First-principles data

DFT-HSE06 predicts that Ti$_3$Pd$_5$ (P4/mmm) (at a pressure of 5 GPa) has a N(E) within ~0.2 eV of E$_F$ of 0.455 states/eV per atom.
DFT-r2SCAN gives Cu$_7$Cd (Fm$\bar{3}$m) a N(E) within ~0.2 eV of E$_F$ of 0.299 states/eV per atom.
DFT (LDA) predicts that ZrTl6 (Fm-3m) (remark: doubtful) has a N(E) within ~0.2 eV of E$_F$ of 0.459 states/eV per atom.
SCAN gives Mn$_4$PdAl$_5$ (P4/mmm) a N(E) within ~0.2 eV of E$_F$ of 0.412 states/eV per atom, a spin polarization ratio near the Fermi energy of -40.55 % and a largest atomic spin magnetic moment of 2.514 Bohr magnetons.